Simulation summary

According to DFT (PBE), Pt3Fe (Pm-3m, #221) (using the Ni3Fe cell parameters) has a bulk modulus of 808 GPa.
At the PET-OMat-S (machine-learned potential) level, ordered ZnS0.25Se0.25Te0.5 (P3m1, #156) shows a bulk modulus of 50 GPa.